Computed values

Task: estimate the r2SCAN with a full core hole result for an O atom (neighbours Ga at 1.89 Å (which has 5 O), In at 2.03 Å (4 O), In at 2.17 Å (5 O); 2.61 Å from the defect) at an O vacancy (charge +2; the missing O was bonded to 4 In; nearest metals In at 2.4 Å, Ga at 2.4 Å, In at 2.6 Å, In at 2.7 Å and In at 2.7 Å) in amorphous InGaZnO_x (In/Ga/Zn molar ratio 3/1/1) (remark: such values missed their lab check; a learned potential made the glass; the structure isn't a minimum in HSE06).
Answer: O K-edge absorption onset shift relative to the same atom without the defect -0.15 eV and shift in the center of gravity of the O K-edge absorption relative to the same atom without the defect -0.14 eV

Task: estimate the RPBE//rev-vdW-DF2 result for the cyclo[CCHCHCHCH](a) → CHCHCHCHC(a) step on a RhAl(110) slab with mixed Al–Rh termination (remark: not checked against measurements).
Answer: reaction energy for separately adsorbed reactants and products 0.50 eV

Q: What does rev-vdW-DF2//r2SCAN+rVV10 give for the reaction Ru(EtCp)(NC4H4) → Ru(EtCp)* + NC4H4* (Ru(EtCp)(NC4H4) = (ethylcyclopentadienyl)(pyrrolyl)ruthenium) at a full inhibitor layer of (dimethylamino)trimethylsilane (bound by SiMe3(NMe2) → SiC5H14N* + ½ H2; 1.9 per nm²) on pristine Ru(0001) (1.57 nm² cell) (remark: not checked against measurements; the inhibitors move aside, over an unknown barrier)?
A: The adsorbed-product state energy with respect to the isolated reactants is -0.37 eV.

Task: estimate the DFT-HSE06 result for a hydrogen dopant on an arsenic site in cubic BAs (space group F-43m, No. 216) (neutral, H relaxed off the site) (remark: from a small supercell, whose images affect the defect strongly).
Answer: distance r(H–B) to the nearest B (counting atoms neighbouring H or its initial position) 1.18 Å, H–B bond-stretching force constant (closest B atom among the neighbours of H and of its original site) 23.3 eV/Å², H–As distance for the 3 nearest As atoms among the neighbors of H and of its initial site 2.64 Å, longitudinal force constant between H and each of the 3 nearest As atoms neighboring it or its starting site 1.1 eV/Å², interatomic distance from H to each of its 2nd to 4th nearest B among the neighbours of H and of its original site 2.69 Å and H–B stretching force constant for the 2nd to 4th nearest B among the neighbors of H and of its initial site 0.4 eV/Å²

Task: estimate the r2SCAN+rVV10 result for the reaction MoOCl4 → MoCl4* + O* on native-oxide model for ruthenium consisting of a disordered RuO2 layer on Ru(0001) with 3.8 OH per square nanometre (1.57 nm² cell) (remark: this method missed its lab check on barriers; one patch of a glass that a learned potential made; the reference surface relaxed to a lower form; the surface rearranged as it relaxed).
Answer: saddle-point energy relative to the isolated reactants -1.53 eV

Task: estimate the DFT (LDA) result for AlN (wurtzite), Gd content 8.33% of cation sites ((0001) film at +1% biaxial strain, one quasi-random Al44Gd4N48 cell, lowest unconstrained path found for polarization reversal in 48 formula units) (remark: not checked against measurements).
Answer: polarization switching barrier 70.0 meV per formula unit

Q: What does transition-state theory on rev-vdW-DF2//r2SCAN+rVV10 give for bis(cyclopentadienyl)dimethylhafnium adsorbed on a full inhibitor layer of butylphosphonic acid (bound by BuPO3H2 + OH* → PC4H10O3* + H2O; 3.4 per nm²), less one molecule per cell, on amorphous SiO2 with 4.1 OH per nm² (1.45 nm² cell, gas at 10 Pa) (remark: not checked against measurements; one patch of a glass that a learned potential made; the slab has a lower form; with estimated vibrations)?
A: The base-10 logarithm of the equilibrium fractional coverage of the intact adsorbate at 250 °C, without reactions is -7.4.

Q: What does r2SCAN with HSE06 band edges give for aluminum in an interstitial position in B-Ta2O5 (in the growth that favours it most, with chemical potentials relative to the elements of -2 eV for Al) (remark: a lower state may be missing; not checked against measurements)?
A: The defect formation energy of the +3 charge state for EF at the valence band edge is -10.73 eV and the formation energy (EF = Eg/2) is -3.62 eV.